Calculated properties

Crystal	Space group	Case	Method	Near-Fermi-level density of states (DOS, window half-width ≈ 0.2 eV) [states/eV per atom]	Average electron speed at the Fermi level [10⁵ m/s]
CrRh	Pmma	at 2 GPa	LDA	1.015	3.476